{"compound": "bare Cu(111)", "system": "ordered monolayer of the thiol C4H10S (R-SH → RS* + ½ H2, R = butyl), 4.55 molecules per nm², 1 per cell", "method": "BEEF-vdW on rev-vdW-DF2 geometries", "remark": "this kind of calculation missed its lab check; without the metal adatoms that real thiolates bind; such changes were mostly too negative", "Φ_coated − Φ_uncoated [eV]": -1.02}